{"formula": "(0001)-oriented Sc2O3 surface", "sg": "No. 167", "case": "thickness t = 9.4 Å", "xc": "PBEsol", "electron affinity [eV]": 3.97}
{"formula": "beta-H2NiO2", "case": "nanosheet, 1L", "xc": "r2SCAN+rVV10", "electron affinity [eV]": 1.04}